DFT results

crystal, space group, case, theory, remark, result
isolated neutral Ar–Mn diatomic system, -, "lowest-energy state found, with respect to the isolated atoms", scalar-relativistic LDA, not checked against measurements, interaction energy at a separation of 0.5 Å 884.1 eV; interaction energy at a separation of 0.6 Å 515.7 eV; interaction energy at a separation of 0.7 Å 293.9 eV; interaction energy at a separation of 0.8 Å 169.5 eV; interaction energy at a separation of 0.9 Å 104.7 eV; interaction energy at a separation of 1 Å 69.37 eV
M-phase (P21/c) ZrO2 (001) film with 2 layers of metal ions and vacuum on both sides, -, "2 F in place of one O, substitution density 2 per 27 Å² on each surface", r2SCAN+rVV10, not checked against measurements; the k-mesh can miss a band edge, average ionization potential of the two surfaces 9.86 eV; χ (mean of both faces) 4.87 eV; calculated energy band gap (counting any surface states) 5.0 eV
amorphous 2:1:3 indium-gallium-zinc oxide, -, "In atom (bonded to 5 O; to 4 O without the defect; 3.79 Å from the defect) at interstitial H (charge -1; as H on metal; nearest metals Zn at 1.6 Å, Zn at 1.9 Å, Zn at 2.8 Å, Zn at 3.0 Å and In at 3.1 Å)", r2SCAN, "not checked against measurements; a learned potential made the glass; the structure isn't a minimum in HSE06; usually not the lowest form at this charge; without the cell's charged background, about 0.2 eV higher per unit of positive charge; with the core hole its sign may differ", initial-state In 1s binding energy relative to the average for indium in the defect-free film 0.19 eV; initial-state ΔBE(In 1s) vs. the same atom without the defect -0.21 eV
YCd3 intermetallic, Cmcm, "r2SCAN-relaxed structure, c < a < b", r2SCAN, -, Sharvin conductance per unit area through the (001) plane 0.559 ×10¹⁵ S/m²; Sharvin conductance per unit area through the (100) plane 0.409 ×10¹⁵ S/m²; Sharvin conductance per unit area through the (010) plane 0.429 ×10¹⁵ S/m²; Sharvin conductance per unit area through the (110) plane 0.416 ×10¹⁵ S/m²; Sharvin conductance per unit area through the (101) plane 0.526 ×10¹⁵ S/m²; Sharvin conductance per unit area through the (011) plane 0.548 ×10¹⁵ S/m²
M-phase (P21/c) HfO2 (-111) film with 6 layers of metal ions and vacuum on both sides, -, "bare, doped with 1 Zr for Hf per 44 Å² cell, dopants in the second cation layer", PBEsol on r2SCAN+rVV10 geometries, not checked against measurements, solution energy (taking up monoclinic ZrO2 and giving off monoclinic HfO2) 0.000 eV per Zr; ΔE_vac(doped) − ΔE_vac(undoped) with ΔE_vac taken as dopant-side face minus far face -0.03 eV
gas-phase dissociation Cu(dmap) → Cu + dmap, -, dmap: 1-dimethylamino-2-propoxo, r2SCAN-D4//ωB97X-D3(BJ), not checked against measurements, ΔE_diss(0 K) 2.89 eV
β-Si3N4(0001) with 6.0 NH2/nm² and 6.0 NH/nm², -, "band of the twist of CH2 bonded to C and N (3 modes per cell) at the reacting site after the step N-H* + Hf(NEtMe)4 → N-Hf(NEtMe)3* + HNEtMe, computational cell 1.5 nm² in area", r2SCAN+rVV10, not checked against measurements; the product may have lower forms, per-cell infrared absorption intensity for light polarized normal to the surface 3.1 km/mol
interstitial H near the interface of nitrided SiO2 on 4H-SiC(11-20), -, "5.3 Å into the 4H-SiC from interface 2, bonded to 1 C + 1 Si at charge +1, bonded to 4 Si at charge -1", HSE06, one site in one model; its depth differs with its charge; this method missed its lab check, "ε(+1/-1) − E_VBM, 4H-SiC 1.82 eV; EC − E(+1/-1) for 4H-SiC 1.31 eV; Et − Ev (+1/-1), a-SiO2 4.42 eV; Ec − E(+1/-1), amorphous SiO2 3.05 eV"
wurtzite AlN, P63mc, "vacancy of N, net spin 1 μB at charge 0 and 0 μB at charge -1", r2SCAN, "the spin is unsure; a lower electronic state was found; such barriers missed their lab check, and real ones can be far lower", "classical thermal barrier for electron capture from the 1D configuration-coordinate model, starting charge state 0 0.01 eV; Eb (Marcus), electron capture, q = 0 0.01 eV"
zirconium mononitride, Fm-3m, "Cu in solid solution, chemical potentials bounded by the elemental phases or spontaneous vacancy formation, competing compounds not considered", optB86b-vdW on r2SCAN geometries, the same calculation in r2SCAN missed its lab check, "Q (V_Zr mechanism, equilibrium, Zr-rich, from the most stable site) 7.31 eV; equilibrium activation energy Q for diffusion via N vacancies in the Zr-rich limit, measured from its lowest-energy site 3.00 eV; equilibrium activation energy Q for diffusion via Zr vacancies in the N-rich limit, measured from its lowest-energy site 2.89 eV; Q (V_N mechanism, equilibrium, N-rich, from the most stable site) 9.86 eV"
the reaction cyclo[CH2CH2CH2CHCHCH]* → chd* + H* on Al-terminated Al3Ti(110), -, "chd: 1,3-cyclohexadiene", harmonic transition-state theory on optB88-vdW//rev-vdW-DF2, the same calculation in rev-vdW-DF2 missed its lab check on barriers, "base-10 logarithm of the forward reaction rate constant in s⁻¹ at 200 °C 1.5; base-10 logarithm of the forward reaction rate constant in s⁻¹ at 300 °C 3.6; base-10 logarithm of the forward reaction rate constant in s⁻¹ at 400 °C 5.1; 300 °C reverse rate constant per site at unit coverages, log10(k/s⁻¹) 7.7"
wurtzite GaN, P63mc, "S on N's site next to a vacancy of Ga, charge -2, atom: N with 3 Ga at 1.85 Å, 2.1 Å from the defect", HSE06 ΔSCF on r2SCAN geometries, such values missed their lab check, N 1s binding energy shift with respect to the pristine bulk -2.29 eV
saddle point for the gas-phase GeCl4 + AlI3 → GeCl3I + AlClI2 ligand-exchange reaction, -, singlet PES, ωB97X-D3(BJ), -, breaking Ge–Cl bond length 2.39 angstrom; bond order (Mayer) of the Ge–Cl bond undergoing cleavage 0.58; breaking Al–I bond length 2.56 angstrom; bond order (Mayer) of the Al–I bond undergoing cleavage 0.78; Ge···I separation in the nascent bond 2.77 angstrom; Mayer bond index for the forming Ge-I bond 0.65
amorphous 3:1:2 indium-gallium-zinc oxide, -, "O atom (bonded to 4 In; 2.78 Å from the defect) at interstitial H (charge +1; as a hydroxyl; nearest metals In at 2.4 Å, In at 2.6 Å, In at 2.8 Å, In at 2.9 Å and In at 3.4 Å)", r2SCAN, "not checked against measurements; a learned potential made the glass; without the cell's charged background, about 0.2 eV higher per unit of positive charge; with the core hole its sign may differ", initial-state O 1s binding energy relative to the average for oxygen in the defect-free film -0.25 eV; initial-state ΔBE(O 1s) vs. the same atom without the defect -0.32 eV
fourth transition state in the aqueous cleavage of the Hf-O bond of HfF3-OSi(OH)3 (a cluster model of a silicate of Hf) by HF, -, "3 further explicit waters, etchant at 1 mol/L, a path on which the metal first binds the new group; at this point: Hf-O breaks", B3LYP-D4/C-PCM, -, distance between the central Hf and the leaving O 2.810 angstrom; imaginary frequency (absolute value) 108 1/cm
gaseous Sn(OH)(OiPr), -, name: hydroxo(isopropoxo)tin, CCSD(T)//ωB97X-D3(BJ), not checked against measurements, IE_v 9.52 eV; adiabatic IP 8.97 eV; vertical electron affinity 0.40 eV; AEA 0.62 eV; vertical detachment energy of the anion 0.99 eV
F-adsorbed monolayer MoS2 at a coverage of 11.5 F nm⁻², -, "periodic surface cell, 1.40 nm² in area", r2SCAN+rVV10, "a rebuilt layer, which a real surface needn't reach; its electronic state is in doubt", "⟨q_Bader⟩ before modification, surface Mo sites taking up 2 added F 1.33 e; ⟨q_Bader⟩ after modification, surface Mo coordinated by 2 added F 1.67 e; ⟨d(Mo–S)⟩ of the intact back bonds before modification for surface Mo bonded to 2 of the added F atoms 2.403 angstrom; dbb(Mo–S), mean over intact back bonds, after modification, surface Mo bonded to 2 added F 2.362 angstrom"
(111) face of bare copper, -, "ordered monolayer of the carboxylic acid C13H23F3O2 (R-COOH → RCOO* + ½ H2, R = 12,12,12-trifluorododecyl), surface density 3.64 molecules per nm², 1 in each cell", rev-vdW-DF2, -, N_gauche in the tails 0 per cell; mean number of adsorbate–substrate bonds 2 per molecule; average length of the bonds between the molecule's oxygen and surface copper 2.00 angstrom
an adlayer of CO on N-terminated ε-TaN(10-11), -, 1.12 nm² cell, rev-vdW-DF2, "not checked against measurements; the surface itself rearranges; at best metastable in rev-vdW-DF2; a forced packing, past saturation", "average binding energy per adsorbate at 15.2 per nm², with negative meaning bound -0.50 eV"
Cl-terminated Si(100)-(2×1) (one Cl per dimer atom), -, "etch step (*Si)2(*SiCl)SiCl + NH3(g) → (*Si)2(*SiCl)Si(NH2) + HCl(g) (NH3 replacing Cl), simulation box with 1.18 nm² in-plane area", HSE06-D3(BJ)//r2SCAN+rVV10, not checked against measurements, adsorption energy ΔE_ads of the unreacted species (more negative = more strongly bound) -0.11 eV; relative energy of the separated products (separated reactants = 0) 0.42 eV; E(adsorbed products) − E(separated reactants) 0.23 eV; desorption energy of the gas-phase product 0.19 eV
2H-MoSe2 (space group P63/mmc) with Nb replacing 4.17% of the Mo atoms (6.7×10²⁰ cm⁻³), -, "non-SOC calculation, bulk layered phase, ordered array of charge-neutral dopants, undoped lattice constants from r2SCAN+rVV10", r2SCAN on r2SCAN+rVV10 geometries, not checked against measurements, energy of the conduction valley at 0.25 of the way from K to H relative to the band edge (undoped host) 0.179 eV; change on doping in the energy of the conduction valley at 0.25 of the way from K to H relative to the band edge 0.013 eV; depth of the valence valley at K below the valence band edge (undoped host) 0.323 eV; change on doping in the depth of the valence valley at K below the valence band edge -0.060 eV
gaseous Ag(thd), -, "thd: 2,2,6,6-tetramethyl-3,5-heptanedionato", PBE0-D3(BJ), -, μ 1.64 D; HOMO eigenvalue -6.19 eV; calculated E_LUMO − E_HOMO 3.98 eV; E_ZPE 739.0 kJ/mol; absolute entropy at 298 K (standard state) 538 J/(mol K); calculated harmonic wavenumber of the strongest IR absorption band 1637 1/cm
Pt2Mo-type VNi2, Immm, axes a < b < c, PBEsol + Boltzmann transport with electron-phonon scattering, the same calculation in r2SCAN missed its lab check, "phonon-limited electrical resistivity along a at 295 K 9.02 uOhm cm; b-axis phonon-limited resistivity at 295 K 12.2 uOhm cm; ρph along the c axis at 295 K 38.1 uOhm cm; phonon-limited resistivity 3/Tr(σ) at 295 K 13.7 uOhm cm; carrier mean free path of the electrons at 295 K, as the ρλ product over the electron-phonon resistivity 4.88 nm"
the gas-phase dissociative electron attachment e⁻ + Ge(NMe2)2 → Ge(NMe2) + NMe2⁻, -, -, r2SCAN-D4//ωB97X-D3(BJ), not checked against measurements, minimum energy thermochemically required for the reaction at 0 K 2.28 eV